Formula & Case & Functional & Remark & Change in adsorption energy relative to the clean surface (positive = weaker binding) [eV] \\
\hline
HCOO on the Ir(211) surface at a hexafluoroacetylacetonate precoverage of 1.6 nm⁻² & 1.82 nm² cell, hfac: hexafluoroacetylacetonate & RPBE//rev-vdW-DF2 & the same calculation in rev-vdW-DF2 missed its lab check on clean surfaces; the clean surface's cell may differ in width & 0.12 \\
MoOCl4 adsorbed on Mo(321) precovered with 10.8 NH per nm² & 1.11 nm² cell & RPBE//rev-vdW-DF2 & the same calculation in rev-vdW-DF2 missed its lab check on clean surfaces; the layer rearranges into a higher form than its reference, and a lower one may exist; a pose with a barely broken bond is lower; an adsorbed state may be short-lived; it may split as it lands & 3.01 \\
Co(iPr-amd)2 adsorbed on Si-terminated CoSi2(111) precovered with 4.0 I per nm² & 1.49 nm² cell, iPr-amd: N,N'-diisopropylacetamidinate & RPBE//rev-vdW-DF2 & the same calculation in rev-vdW-DF2 missed its lab check on clean surfaces; the clean surface was searched harder than the layer; may be bound too weakly, as this method favours another spin; it binds differently on the clean surface & 0.01 \\
H$_2$O adsorbed on C$_2$H$_5$-precovered Ru(10$\bar{1}$5) with 5.9 C$_2$H$_5$ per nm² & cell cross-section 1.35 nm^2 & RPBE//rev-vdW-DF2 & the same calculation in rev-vdW-DF2 missed its lab check on clean surfaces; the layer has a lower arrangement that the search missed; the search may have missed a lower arrangement of the layer; it binds differently on the clean surface & 0.59 \\